First-principles data

PtTeS [C2/m] by r2SCAN+rVV10 → Im ε_inter at ħω = 0.5 eV 7.6, Im ε_inter at ħω = 0.75 eV 15, Im ε_inter at ħω = 1 eV 21, Im ε_inter at ħω = 1.25 eV 35, Im ε_inter at ħω = 1.5 eV 30, Im ε_inter at ħω = 2 eV 22
Nb6CrRu [I4/mmm] by DFT-r2SCAN → Im ε_inter at ħω = 3 eV 21, Im ε_inter at ħω = 5 eV 18
C15b AuBe5 by DFT-r2SCAN → Im ε_inter at ħω = 0.5 eV 0.00, Im ε_inter at ħω = 0.75 eV 0.00, Im ε_inter at ħω = 1 eV 1.0, Im ε_inter at ħω = 1.25 eV 3.6, Im ε_inter at ħω = 1.5 eV 5.4, Im ε_inter at ħω = 2 eV 8.1
Tl4PoSe5 [I4/m] by r2SCAN+rVV10 → Im ε_inter at ħω = 3 eV 12, Im ε_inter at ħω = 5 eV 6.0